Formula & Space group & Case & Theory & Remark & Result \\
\hline
Na$_3$Cd$_2$SbO$_6$ & C2/c, no. 15 & H$_{\mathrm{i}}$ & a hydrogen-like model (on r2SCAN's band mass) & a hydrogen-like estimate & distance of the deepest charge transition level from the closer band edge, calculated with DD-RSH-CAM 0.04 eV; interstitial H donor level below the CBM (DD-RSH-CAM) 0.04 eV \\
Hf$_5$Sn$_7$O$_{24}$ (hafnium tin oxide) & Pmmm, no. 47 & H$_{\mathrm{i}}$ & the study of a defect in DD-RSH-CAM (with r2SCAN+rVV10's lattice and size correction) & - & distance of the deepest charge transition level from the closer band edge, calculated with DD-RSH-CAM 0.17 eV; interstitial H donor level below the CBM (DD-RSH-CAM) 0.17 eV; DD-RSH-CAM formation energy of H_i⁺ at the VBM referenced to H$_2$ gas -3.16 eV \\